DFT results

C15H18ClNO2 in P2_1, monoclinic
functional: r2SCAN+rVV10
volume: 8.6 Å³/atom

Ba2Pd5Sn4 in Fmmm
functional: r²SCAN
states at Fermi level with spin-orbit coupling: 0.59 per eV per atom